Simulation summary

At the RPBE on r2SCAN geometries level, substitutional Li on the Cu site in amorphous Cu50Ta50 (mean over sites) (remark: not checked against measurements; a learned potential made the glass; only 1 site gave a value; sites were chosen for an easy hop of the host's atom) shows a hopping barrier to a neighbouring vacant Cu site of 0.53 eV.